| Compound | Symmetry | System | Theory | Remark | Result |
|---|---|---|---|---|---|
| vapor-phase conversion of Co(CH<sub>2</sub>CHCH<sub>2</sub>)(CO)<sub>3</sub> and TiCl<sub>4</sub> into CoCl(CO)<sub>3</sub> and Ti(CH<sub>2</sub>CHCH<sub>2</sub>)Cl<sub>3</sub> by exchange of ligands | - | - | PBE0-D3(BJ)//ωB97X-D3(BJ) | not checked against measurements | enthalpy of the transition state at 298 K relative to the separated reactants for step 1 of 2 on the triplet pathway 88.9 kJ mol⁻¹ |
| fluorine incorporated in place of oxygen in an amorphous In-Ga-O network (In-to-Ga ratio of 1 to 5) | - | site-averaged value | HSE06 | a learned potential made the glass; not checked against measurements; a lower hop is often missed; one hop doesn't show how mobile it is | lowest energy barrier for one F jump between sites at charge state +1 1.39 eV |
| pristine Cu(110) | - | Zn atom (in C2H5Zn; bonded to C, and to 5 Cu of the surface) of the adsorbed product of the step ZnEt2 → ZnEt* + Et*, adsorbate coverage of 0.93 per nm² | PBEsol ΔSCF on r2SCAN+rVV10 geometries | its lab check passed, but had no case like this; its calibration, in a metal, may not carry over; the product may have lower forms | Zn 2p3/2 core-level binding energy (CLBE, Fermi-level reference, aligned to one measured peak) 1021.06 eV |
| diamond (Fd-3m) with Sb on 3.12% of the C sites (5.5×10²¹ cm⁻³) | - | periodic array of neutral dopants, at the undoped r2SCAN lattice, no spin-orbit coupling | TASK on r2SCAN geometries | the same calculation in HSE06 missed its lab check | rigid-band conductivity effective mass of the pure host at the same free-electron density 0.436 m_e; unscreened plasma energy E<sub>p</sub> for an equal density of conduction electrons in the frozen band structure of the undoped crystal 4.19 eV |
| non-crystalline Ga-Zn oxide of metal composition Ga:Zn = 1:1 | - | O atom (bonded to 2 Ga and 2 Zn at 1.88 to 2.03 Å), quenched, defect-free, sample ID 3 | LAK on r2SCAN geometries | such values missed their lab check; a learned potential made the glass | oxygen-17 quadrupolar coupling C_Q 1.39 MHz |
| carbon | #227 | substitutional Sn complexed with substitutional Be, most stable configuration of each charge state | HSE06 | - | shift of the defect formation energy on -1.5% hydrostatic volume change, q = +1, Fermi level pinned at the valence band maximum 680 meV; shift of the defect formation energy on +1.5% hydrostatic volume change, q = +1, Fermi level pinned at the valence band maximum -665 meV; change in defect formation energy at -2% biaxial strain in the (001) plane, most favorable orientation, charge state +1, Fermi level at the VBM 1652 meV; change in defect formation energy at +2% biaxial strain in the (001) plane, most favorable orientation, charge state +1, Fermi level at the VBM -1378 meV; formation energy at -1% strain under [110] uniaxial stress relative to the unstrained crystal, charge state +1, energetically most favourable orientation, Fermi level at the valence band maximum 316 meV; formation energy at +1% strain under [110] uniaxial stress relative to the unstrained crystal, charge state +1, energetically most favourable orientation, Fermi level at the valence band maximum -477 meV |
| Ta2AlC | P63/mmc | N migration by the interstitial mechanism, in the fastest direction, within the (001) plane | r2SCAN + harmonic transition-state theory | not checked against measurements; one saddle of the network is mostly a move of host atoms, with an assumed prefactor | common logarithm of the diffusion constant in m² s⁻¹ at 100 °C -43.3; common logarithm of the diffusion constant in m² s⁻¹ at 400 °C -26.6; common logarithm of the diffusion constant in m² s⁻¹ at 800 °C -18.8; effective activation energy of diffusivity, −k<sub>B</sub> d(ln D)/d(1/T), at 400 °C 2.77 eV; common logarithm of the diffusion frequency factor D₀ in m²/s at 400 °C -5.8 |
| transfer of one hydrogen atom from SiHCl<sub>3</sub>* to the surface, leaving SiCl<sub>3</sub>*, on Cl-modified CoSi(100) (Co/Si-terminated, 8.5 preadsorbed Cl/nm²) | - | surface cell area 1.17 nm² | rev-vdW-DF2 | this method missed its lab check on clean surfaces' barriers; the surface itself rearranges; the layer rearranges into a higher form than its reference, and a lower one may exist | E<sub>TS</sub> − E<sub>IS</sub>, with the adsorbed reactant as initial state 1.91 eV |